Simulation summary

MS-PBEl gives Al incorporated on the Ni sublattice in MgNi2P2 (space group I4/mmm, tetragonal) (1 in 10) (remark: doubtful: it includes the strain energy of another functional's geometry) a substitution energy of 1.3 eV.